O-vacancy defect near the HfO$_2$(100) (orthorhombic)/Al$_2$O$_3$ (amorphous) interface, 3-coordinated site (all Al) in amorphous Al$_2$O$_3$, 3.9 Å away from interface 2
functional: r²SCAN
remark: one site in one model; shallow levels aren't counted; a nearby site is lower; a lower state of another sort isn't counted; includes a wider rearrangement of the stack; a lower structure may be missing
q$_{stable}$ at E$_F$ = E$_{VBM}$ of orthorhombic HfO$_2$: 2 e
stable charge state (E$_F$ at CBM of orthorhombic HfO$_2$): 0.00 e